Simulation summary

| compound | case | theory | remark | site-projected s spin magnetisation (PAW sphere) [electrons] | p-projected spin density integrated over the atomic PAW sphere [electrons] |
|---|---|---|---|---|---|
| amorphous InGaZnO4 of low density (5.53 g/cm³) | O atom (neighbours Zn at 1.95 Å (which has 4 O), Zn at 1.99 Å (5 O), In at 2.04 Å (5 O); 4.35 Å from the defect) at an O vacancy (charge +1; the missing O was bonded to 3 In and 1 Ga; nearest metals Ga at 2.2 Å, In at 2.3 Å, In at 2.4 Å, In at 2.8 Å and In at 3.0 Å) | LAK on r²SCAN geometries | a learned potential made the glass; this form is never the stable one in HSE06 | 0.004 | 0.092 |